DFT results

[InCl(H2O)5]²⁺ complex in water, singlet octahedral complex; B3LYP-D4/C-PCM with 12 explicit outer waters; av. In–Cl bond distance 2.446 angstrom; average In–O distance to the coordinated water molecules 2.227 angstrom; number of H-bonds donated to outer-shell waters 10; no. of H-bonds accepted from outer H₂O 2